First-principles data

crystal; space group; functional; result
Sr3Mg2; R-3c, No. 167; r2SCAN meta-GGA; "field gradient Vzz (Sr) -1.09 ×10²¹ V/m²; field gradient's asymmetry (Sr) 0.73; quadrupole coupling size (Sr) 8.03 MHz; highest NQR line (Sr) 1.28 MHz; field gradient Vzz (Mg) -0.18 ×10²¹ V/m²; field gradient's asymmetry (Mg) 0.30"
FePd6Pt2; P42/mnm; r2SCAN meta-GGA; "field gradient Vzz (Pt) -1.43 ×10²¹ V/m²; field gradient's asymmetry (Pt) 0.24"
Sr2AuGe2; C2/m, No. 12; r2SCAN meta-GGA; "field gradient Vzz (Au) 44.8 ×10²¹ V/m²; field gradient's asymmetry (Au) 0.16; quadrupole coupling size (Au) 592 MHz; highest NQR line (Au) 297 MHz"
SrHgTi2O6; C2/c, No. 15; r2SCAN meta-GGA; "field gradient Vzz (Hg) -52.3 ×10²¹ V/m²; field gradient's asymmetry (Hg) 0.14"
Ag2HgSnBr6; R3, No. 146; r2SCAN+rVV10; "field gradient Vzz (Hg) 2.91 ×10²¹ V/m²; field gradient's asymmetry (Hg) 0.00; quadrupole coupling size (Hg) 27.2 MHz; highest NQR line (Hg) 13.6 MHz"
Ti3IrGa2; C2/c, No. 15; r2SCAN meta-GGA; "field gradient Vzz (Ir) -4.96 ×10²¹ V/m²; field gradient's asymmetry (Ir) 0.34; quadrupole coupling size (Ir) 97.8 MHz; highest NQR line (Ir) 49.9 MHz"
TiRhPt; P63/mmc; r2SCAN meta-GGA; "field gradient Vzz (Pt) -10.6 ×10²¹ V/m²; field gradient's asymmetry (Pt) 0.00"
CaIrZnGe2; I-4m2, No. 119; r2SCAN meta-GGA; "field gradient Vzz (Ir) -7.49 ×10²¹ V/m²; field gradient's asymmetry (Ir) 0.00"
V6MoIr; Amm2, No. 38; r2SCAN meta-GGA; "field gradient Vzz (Ir) 1.92 ×10²¹ V/m²; field gradient's asymmetry (Ir) 0.66"
La4ZnGe3; Pmm2, No. 25; r2SCAN meta-GGA; "field gradient Vzz (Zn) 4.26 ×10²¹ V/m²; field gradient's asymmetry (Zn) 0.67; quadrupole coupling size (Zn) 12.6 MHz; highest NQR line (Zn) 3.51 MHz"
Ba2Sr2In3; R-3m, No. 166; r2SCAN meta-GGA; "field gradient Vzz (Ba) -3.62 ×10²¹ V/m²; field gradient's asymmetry (Ba) 0.00; quadrupole coupling size (Ba) 20.7 MHz; highest NQR line (Ba) 10.3 MHz"
Pd5PtAg6; Immm; r2SCAN meta-GGA; "field gradient Vzz (Pt) -4.75 ×10²¹ V/m²; field gradient's asymmetry (Pt) 0.04"